Calculated properties

1. hexagonal NaHf$_{2}$Te$_{3}$ [P$\bar{6}$m2]: r2SCAN net magnetic moment 0.00 μB per atom
2. trigonal AgHf$_{8}$C$_{4}$Br$_{8}$ [P$\bar{3}$m1]: PBEsol formation energy -1.10 eV per atom